DFT results

Calculations on AlPtMn$_2$ (#62) with r2SCAN meta-GGA yield an E$_f$ of -0.64 eV per atom.

Calculations on InPtFeO$_5$ (#55) with r²SCAN+U yield an E$_f$ of -1.34 eV per atom.

Calculations on IrCu$_2$O$_4$ (#2) with r2SCAN meta-GGA yield an E$_f$ of -0.80 eV per atom.

With r2SCAN meta-GGA, we obtain for TaFe$_2$Ca$_2$N$_5$ (#58) an E$_f$ of -0.85 eV per atom.